{"formula": "electron attachment to an isolated NbO(OH) molecule with dissociation into neutral NbO and the OH⁻ anion", "xc": "PBE0-D3(BJ)//ωB97X-D3(BJ)", "remark": "not checked against measurements", "reaction threshold energy from thermochemistry at 0 K [eV]": 2.92}
{"formula": "the gas-phase dissociative ionization e⁻ + GaMePh → GaMe + Ph⁺ + 2 e⁻", "xc": "ωB97M-V//ωB97X-D3(BJ)", "remark": "not checked against measurements", "reaction threshold energy from thermochemistry at 0 K [eV]": 9.90}